DFT results

- Si3Sn [P-4m2], +1.6% biaxial strain in the (001) plane, other dimensions held: DFT-LDA (remark: without LO-TO splitting) highest zone-center phonon 438 cm⁻¹
- LaPt2GeSn [Pmm2], -1.5% uniaxial strain along [001]: DFT (PBEsol) density of states within about 0.2 eV of the Fermi level 0.579 states/eV per atom
- InGa2AlO6 [R3]: WC (remark: doubtful: it includes the strain energy of another functional's geometry) formation energy -2.09 eV per atom
- ScAl2BAs4 [P3m1]: PET-MAD-S 1.6 (machine-learned potential) volume 21.9 Å³ per atom